Sc-Co-Al compound ScCoAl₅ (space group #123)
functional: PBEsol
phonon-limited resistivity along the most conductive direction at 300 K: 8.95 uOhm cm
ratio of the largest to the smallest principal resistivity: 2.21
phonon contribution to the electrical resistivity at 77 K (Ziman formula): 0.94 uOhm cm
phonon-limited temperature coefficient of resistivity α (300 K): 0.40 % per K
Drude relaxation time at 300 K: 22.6 fs
ħω_p (PBEsol): 4.45 eV